At the MS-B86bl level, NTi2Zn(001) surface (Cmcm) (8.3 Å thick film) shows a WF of 3.66 eV.
At the r2SCAN meta-GGA level, AlLaPt4Zn2(10-10) surface (R-3m) (4.9 Å thick film) shows a WF of 3.77 eV.
According to DFT (PBEsol), Ca3Lu4O9 (R3) has a Hill-averaged shear modulus GH of 51.62 GPa, a VRH Young's modulus of 136.9 GPa, a second-order elastic constant C11 of 222.9 GPa and a second-order elastic constant C12 of 105.4 GPa.
At the r2SCAN meta-GGA level, Pd4Si3Y2Zn (P-4m2) shows a near-Fermi-level density of states (DOS, window half-width ≈ 0.4 eV) of 0.511 states/eV per atom.
At the HSE06 hybrid DFT level, MoO6V2(101) surface (P4_2/mnm) (8.1 Å thick film) (remark: doubtful: it includes the strain energy of another functional's geometry) shows a surface formation energy of 0.47 J/m2.
According to HSE06 hybrid DFT, the (100) surface of Sr2CuO2ClI (I4mm) (5.9 Å film) (remark: doubtful: it includes the strain energy of another functional's geometry) has a surface formation energy of 0.84 J/m2.
According to PBEsol+DMFT, Al4Fe5W(101) surface (P4/mmm) (5.6 Å thick film) has a calculated Eg of 0.00 eV.
At the DFT-LDA level, a Sb atom occupying a Pb lattice site in CsKMgPb (Pm) (sublattice concentration 1/12) (remark: doubtful: it includes the strain energy of another functional's geometry) shows an energy of substitution of -0.85 eV.